Calculated properties

r²SCAN+rVV10//rev-vdW-DF2 gives POF$_3$* → PF$_2$O* + F* on Rh(211) (remark: the same calculation in rev-vdW-DF2 missed its lab check; the slab's lower magnetic state isn't used) a forward activation barrier from the adsorbed reactant of 0.14 eV and a transition-state energy relative to the gas-phase reactant of -0.91 eV.

r²SCAN-D4//ωB97X-D3(BJ) gives gaseous WOI⁻ (triplet, anion of: iodooxotungsten) (remark: the singlet is spin-contaminated, so the true gap is probably about twice this; a ground state's spin is unsure) a ΔE$_{elec}$(singlet − triplet) of -0.04 eV.

HSE06 ΔSCF on r²SCAN+rVV10 geometries gives an I atom (bonded to Ti; one of 2 alike) of intact adsorbed TiI4 on amorphous SiO$_2$ with a surface OH density of 4.1 nm⁻² (coverage = 0.69/nm2) (remark: not checked against measurements; one small patch, and a learned potential made the glass; the surface is metastable, as it has a lower form) a core-level I 3d5/2 binding-energy shift (relative to I bonded to Ti in gaseous titanium tetraiodide) of -2.02 eV.

DFT (PBEsol) gives HfO$_2$ in the polar orthorhombic Pca2_1 phase ((101) film, ε$_{xx}$ = ε$_{yy}$ = 0%) (remark: not checked against measurements) a calculated bandgap energy of 4.38 eV.

r²SCAN-D4//ωB97X-D3(BJ) predicts that the electron-induced cleavage of a free Si(NH$_2$)$_3$ molecule into neutral Si(NH$_2$)$_2$, the NH$_2$⁺ fragment ion and 2 outgoing electrons (remark: not checked against measurements) has an E$_{th}$ (thermochemical, 0 K) of 13.59 eV.

LDA + Kubo-Greenwood on PBEsol geometries gives chemical (antisite) disorder in HfAl in No. 63 (LRO parameter 0.00, ordered = 1, random = 0, no phonons, orientation-averaged) (remark: not checked against measurements; the lattice partly rebuilt itself on relaxing; a cell changed shape, which a film might not allow) a residual electrical resistivity of 171 μΩ cm.

RPBE ΔSCF on r²SCAN+rVV10 geometries predicts that a Se atom (bonded to 2 H, and to Ru of the surface) of intact adsorbed H2Se on Ru(0001) surface with a 1/4 ML p(2×2) oxygen adlayer in hcp hollow sites (coverage = 0.99/nm2) (remark: not checked against measurements; at best metastable, as a reacted form is lower) has a Se 3d5/2 binding energy shift relative to Se bonded to 2 H in gas-phase H$_2$Se, with the work function of the adsorbate-free surface added of -1.42 eV.

LAK on r²SCAN geometries gives an O atom (bonded to 2 In and 2 Zn; 2.79 Å from the defect) at an O vacancy holding two H (charge +2; as one H on metal and a hydroxyl; the missing O was bonded to 2 In and 1 Zn; nearest metals Zn at 1.9 Å, In at 2.0 Å, In at 2.3 Å, In at 3.2 Å and In at 3.4 Å) in a-InZnO (In:Zn = 1:1) (remark: such values missed their lab check; a learned potential made the glass; the sign means little, as η is near 1) a ¹⁷O NMR quadrupolar coupling parameter C_Q of -2.43 MHz.

r²SCAN+rVV10 predicts that the etch step (*Si)3Si• + HCl(g) → (*Si)3SiCl + H(g) (the dangling bond taking Cl from HCl) on Si(111), with one H on each top Si atom (1.15 nm² cell) (remark: its k-points omit Γ, so the gap may be too wide) has a calculated energy gap E$_g$ of the thin slab with its surface states prior to the reaction of 1.11 eV, a calculated transition-state bandgap of the thin slab with surface states of 1.41 eV and a calculated HOMO–LUMO gap of the thin slab after the step (including surface states, any gaseous product removed) of 1.42 eV.

r2SCAN meta-GGA predicts that an O atom (bonded to 3 Ga; 3.21 Å from the defect) at an O vacancy (charge 0; the missing O was bonded to 1 In, 2 Ga and 1 Zn; nearest metals In at 1.4 Å, Ga at 1.8 Å, Zn at 2.5 Å, Ga at 2.5 Å and Ga at 3.5 Å) in amorphous mixed oxide of indium, gallium and zinc in the atomic proportions 1:2:1 (remark: not checked against measurements; a learned potential made the glass; with the core hole its sign may differ) has an O 1s binding energy shift without final-state effects, relative to the O average in the defect-free film of 0.01 eV and a change in the atom's initial-state O 1s binding energy on introducing the defect of -0.11 eV.

r2SCAN meta-GGA predicts that a V_O centre in the near-interface region of the SiO$_2$/4H-SiC(11$\bar{2}$0) system (0.0 Å into the amorphous SiO2 from interface 1, total charge 0, reaction: Si-Si + H2O → Si-OH + H-Si) (remark: one path at one site in one model; an end point may not be fully relaxed; may include a change elsewhere in the stack; not checked against measurements) has a forward energy barrier of 1.32 eV, an activation energy for the reverse reaction, E$_a$,r of 1.70 eV and a reaction energy ΔE$_r$ (E$_{FS}$ − E$_{IS}$) of -0.38 eV.

PBEsol (partly with r²SCAN force constants) + T-matrix and Boltzmann transport predicts that a Ba$_{Al}$ center in α-Al$_2$O$_3$ in No. 167 (off-centre Ba configuration, q = -1, n$_{def}$ = 1 × 10^20 cm^-3, phonon–electron scattering omitted) (remark: the same calculation in r2SCAN missed its lab check on dopants that give free carriers; the defect's scattering is probably a little low) has a mean phonon-defect scattering rate at 2 THz (force-constant perturbation only) of 0.90 ns⁻¹, a mean phonon-defect scattering rate at 3 THz (force-constant perturbation only) of 4.4 ns⁻¹, a mean phonon-defect scattering rate at 4 THz (force-constant perturbation only) of 14 ns⁻¹, a mean phonon-defect scattering rate at 6 THz (force-constant perturbation only) of 140 ns⁻¹, a mean phonon-defect scattering rate at 8 THz (force-constant perturbation only) of 190 ns⁻¹ and a mean phonon-defect scattering rate at 12 THz (force-constant perturbation only) of 250 ns⁻¹.

LAK on r²SCAN geometries gives an O atom (neighbours Zn at 1.94 Å (which has 4 O), In at 2.08 Å (5 O), In at 2.13 Å (5 O); 2.63 Å from the defect) at an O vacancy holding two H (charge 0; as two H on metals; the missing O was bonded to 4 In; nearest metals In at 1.9 Å, In at 2.2 Å, In at 2.4 Å, In at 2.4 Å and Ga at 3.4 Å) in amorphous mixed oxide of indium, gallium and zinc in the atomic proportions 3:1:2 (remark: such values missed their lab check; a learned potential made the glass) a ¹⁷O NMR quadrupolar coupling parameter C_Q of 5.05 MHz and an asymmetry parameter η of the electric field gradient tensor of 0.36.

transition-state theory on rev-vdW-DF2//r²SCAN+rVV10 gives the reaction [C2H6N]* + Hf(NEtMe)4 → NEtMe* + [C2H6N]Hf(NEtMe)3 (Hf(NEtMe)4 = tetrakis(ethylmethylamido)hafnium) at a full inhibitor layer of bis(dimethylamino)dimethylsilane (bound by SiMe2(NMe2)2 → SiC4H12N* + C2H6N*; 1.3 per nm²) on bare W(110) surface (cell footprint 1.48 nm², gas pressure set to 10 Pa) (remark: not checked against measurements; from a constrained structure, not a true saddle; the final products' energy is unknown; with estimated vibrations) a log10 of the net rate per site in s⁻¹ at 150 °C, ignoring competing reactions of -38.7, a log10 of the net rate per site in s⁻¹ at 250 °C, ignoring competing reactions of -32.7 and a log10 of the net rate per site in s⁻¹ at 350 °C, ignoring competing reactions of -28.6.

DFT-LDA gives Hf$_{0.5}$Zr$_{0.5}$O$_2$ (polar orthorhombic, No. 29) doped with Ga and Ta on 12.5% and 12.5% of the cation sites respectively (zero pressure, one Hf$_{12}$Zr$_{12}$Ga$_4$Ta$_4$O$_{64}$ SQS) a ⟨ε^S⟩, static relative permittivity of 24.6, a clamped static relative permittivity along a (long axis) of 20.3, an ε$_{22}$^S (static) of 27.1 and a low-frequency dielectric constant along [001], the polar axis, at constant strain of 26.4.

ωB97M-V//ωB97X-D3(BJ) predicts that gaseous Mg(thd) (name: (2,2,6,6-tetramethyl-3,5-heptanedionato)magnesium) has a Mg 3s character of the orbital vacated on vertical ionization of 77 %, an O 2s character of the orbital vacated on vertical ionization of 4 %, a hole-orbital weight outside the occupied free-atom shells (vertical ionization) of 14 % and an RMS radius of the vertically ionized orbital of 1.9 angstrom.